Task: estimate the HSE06 on r2SCAN+rVV10 geometries result for an antipolar Pbca HfO2 (100) slab in vacuum (6 cation layers) (clean (2×1) slab, indexed to a 10.0 Å × 5.2 Å × 5.0 Å cell) (remark: not checked against measurements; the k-mesh can miss a band edge).
Answer: electron affinity (EA) based on the bulk conduction band edge, averaged over the top and bottom surfaces 3.39 eV